When tetragonal Mo3Ta4 (I4/mmm) is calculated with DFT (PBEsol), the ΔHf is -0.17 eV per atom.
When trigonal Fe3NiPt2 (P3m1) is calculated with SevenNet-l3i5 (machine-learned potential), the compression modulus is 284 GPa.